| formula | space group | experimental value | functional | result |
|---|---|---|---|---|
| α-gadolinium metaborate | - | - | r2SCAN + SOC | magnetic anisotropy constant 0.095 MJ/m³; magnetic anisotropy energy 0.058 meV per magnetic atom |
| Cr2GaC | R-3m | - | r2SCAN + SOC | magnetic anisotropy constant -0.24 MJ/m³; magnetic anisotropy energy -0.036 meV per magnetic atom |
| VCrRhPt | I-4m2 | - | r2SCAN + SOC | magnetic anisotropy constant -1.44 MJ/m³; magnetic anisotropy energy -0.25 meV per magnetic atom |
| BaLa2MnSe5 | No. 140 | - | r2SCAN + SOC | magnetic anisotropy constant -0.028 MJ/m³; magnetic anisotropy energy -0.043 meV per magnetic atom |
| FeRh3Ga2 | No. 123 | - | r2SCAN + SOC | magnetic anisotropy constant -0.28 MJ/m³; magnetic anisotropy energy -0.14 meV per magnetic atom |
| Hf2FeRh | No. 225 | - | r2SCAN + SOC | magnetic anisotropy constant 0.44 MJ/m³; magnetic anisotropy energy 0.18 meV per magnetic atom |
| Sc6CoIr5 | No. 65 | - | r2SCAN + SOC | magnetic anisotropy constant 0.20 MJ/m³; magnetic anisotropy energy 0.24 meV per magnetic atom |
| FePt2Cu | No. 139 | - | r2SCAN + SOC | magnetic anisotropy constant 0.69 MJ/m³; magnetic anisotropy energy 0.24 meV per magnetic atom; magnetic anisotropy field 2.0 T; magnetic hardness parameter 1.09; bound on the energy product 147 kJ/m³ |
| tetragonal Mn2Sb | P4/nmm | magnetic anisotropy constant = 0.03 MJ/m³ (tetragonal, 298 K, K1) | r2SCAN + SOC | magnetic anisotropy constant 0.012 MJ/m³; magnetic anisotropy energy 0.0021 meV per magnetic atom |
| Ti5FeCo4 | No. 123 | - | r2SCAN + SOC | magnetic anisotropy constant -0.0070 MJ/m³; magnetic anisotropy energy -0.0012 meV per magnetic atom |
| CoRh9Pt2 | No. 123 | - | r2SCAN + SOC | magnetic anisotropy constant 0.092 MJ/m³; magnetic anisotropy energy 0.095 meV per magnetic atom |
| Ru2FeGa | No. 123 | - | r2SCAN + SOC | magnetic anisotropy constant -0.63 MJ/m³; magnetic anisotropy energy -0.21 meV per magnetic atom |
| Ni9RhPt2 | No. 123 | - | r2SCAN + SOC | magnetic anisotropy constant 1.00 MJ/m³; magnetic anisotropy energy 0.088 meV per magnetic atom; magnetic anisotropy field 3.3 T; magnetic hardness parameter 1.45; bound on the energy product 118 kJ/m³ |
| Sc2CoZn3 | No. 166 | - | r2SCAN + SOC | magnetic anisotropy constant -0.099 MJ/m³; magnetic anisotropy energy -0.059 meV per magnetic atom |
| TaMnAl | No. 74 | - | r2SCAN + SOC | magnetic anisotropy constant 5.68 MJ/m³; magnetic anisotropy energy 1.6 meV per magnetic atom |
| Co3FeS8 | R-3 | - | r2SCAN + SOC | magnetic anisotropy constant 0.048 MJ/m³; magnetic anisotropy energy 0.016 meV per magnetic atom; magnetic anisotropy field 0.57 T; magnetic hardness parameter 1.16; bound on the energy product 9 kJ/m³ |
| Mn3Pt12Al | No. 123 | - | r2SCAN + SOC | magnetic anisotropy constant 0.078 MJ/m³; magnetic anisotropy energy 0.039 meV per magnetic atom |
| ScMn6Si6 | No. 191 | - | r2SCAN + SOC | magnetic anisotropy constant 0.28 MJ/m³; magnetic anisotropy energy 0.049 meV per magnetic atom |
| ScTa2Mn9 | No. 166 | - | r2SCAN + SOC | magnetic anisotropy constant 1.43 MJ/m³; magnetic anisotropy energy 0.18 meV per magnetic atom |
| Sc2VCo2 | No. 15 | - | r2SCAN + SOC | magnetic anisotropy constant 0.026 MJ/m³; magnetic anisotropy energy 0.0044 meV per magnetic atom |
| Sc2MnCu3 | No. 194 | - | r2SCAN + SOC | magnetic anisotropy constant -0.080 MJ/m³; magnetic anisotropy energy -0.046 meV per magnetic atom |
| Fr2KMoCl6 | No. 225 | - | r2SCAN + SOC | magnetic anisotropy constant 0.0002 MJ/m³; magnetic anisotropy energy 0.0004 meV per magnetic atom |
| La2MnCo2 | No. 71 | - | r2SCAN + SOC | magnetic anisotropy constant 0.66 MJ/m³; magnetic anisotropy energy 0.14 meV per magnetic atom |
| Mn2Si(P2O7)2 | No. 15 | - | r2SCAN + SOC | magnetic anisotropy constant 0.0030 MJ/m³; magnetic anisotropy energy 0.0025 meV per magnetic atom |
| NiRu2Ir9 | P4/mmm | - | r2SCAN + SOC | magnetic anisotropy constant 0.61 MJ/m³; magnetic anisotropy energy 0.63 meV per magnetic atom; spin magnetisation 0.06 T |
| V2AsN | P63/mmc | - | r2SCAN + SOC | magnetic anisotropy constant -0.53 MJ/m³; magnetic anisotropy energy -0.079 meV per magnetic atom |
| Fe2Co3Pt3 | No. 47 | - | r2SCAN + SOC | magnetic anisotropy constant 4.21 MJ/m³; magnetic anisotropy energy 0.55 meV per magnetic atom; magnetic anisotropy field 7.2 T; magnetic hardness parameter 1.56; bound on the energy product 433 kJ/m³ |
| CoPd2S2 | No. 72 | - | r2SCAN + SOC | magnetic anisotropy constant 0.42 MJ/m³; magnetic anisotropy energy 0.19 meV per magnetic atom |
| ScFeCo2 | No. 166 | - | r2SCAN + SOC | magnetic anisotropy constant -0.41 MJ/m³; magnetic anisotropy energy -0.047 meV per magnetic atom |
| Co2Rh9Zn | P4/mmm | - | r2SCAN + SOC | magnetic anisotropy constant -0.20 MJ/m³; magnetic anisotropy energy -0.099 meV per magnetic atom |
| Sr2Ni2GeN | No. 71 | - | r2SCAN + SOC | magnetic anisotropy constant 0.19 MJ/m³; magnetic anisotropy energy 0.067 meV per magnetic atom |
| Ni2Rh4Sn2B | No. 139 | - | r2SCAN + SOC | magnetic anisotropy constant -0.27 MJ/m³; magnetic anisotropy energy -0.10 meV per magnetic atom |